Calculated properties

According to DFT-r2SCAN, NbCr2 on a 4H-SiC(000-1) substrate has an interfacial energy σ of 1.82 J m-2.

At the r2SCAN+rVV10 level, R-3m B6As(10-11) on P-4m2 AlInAs2(112) [zincblende (110)] shows a work of separation of 2.00 J m-2, a smallest cross-interface atomic separation of 2.13 Å and an interfacial dipole energy of 0.88 eV.

According to DFT-r2SCAN, amorphous Al2O3 with a largely disordered IrSr metal gate, with 4.5 O/nm² at the interface (remark: a learned potential made the glass; this method failed its lab check) has an effective gate work function φ_m,eff of 3.253 eV.

At the r2SCAN+rVV10 level, P-4m2 Si3Ge(112) [diamond structure (110)] on P63/mmc MoS2(0001) shows a work of separation of 0.26 J m-2, a smallest cross-interface atomic separation of 2.47 Å and an interfacial dipole energy of -0.23 eV.

At the r2SCAN+rVV10 level, a PbSe(100)/CaCl2(010) junction shows a work of separation of 0.21 J m-2, a smallest cross-interface atomic separation of 3.25 Å and an interfacial dipole energy of -0.61 eV.

According to dielectric-dependent PBE0, the amorphous Mg0.6Zr0.4O1.4–Ge7Sn interface (remark: a learned potential made the glass; this method failed its lab check) has a calculated insulator band gap of 6.018 eV.

At the r2SCAN+rVV10 with HSE06 band edges level, BaTe2(100)/Te2SO7(010) shows a VBM of BaTe2 relative to Te2SO7 of 4.25 eV and a CBM of BaTe2 relative to Te2SO7 of 0.51 eV.

At the r2SCAN+rVV10 with HSE06 band edges level, a Nb(110) contact to hexagonal BN(0001) (remark: this method failed a lab check: a barrier's change between two metals on one substrate) shows an n-type barrier height of 2.21 eV and a p-type barrier height of 3.31 eV.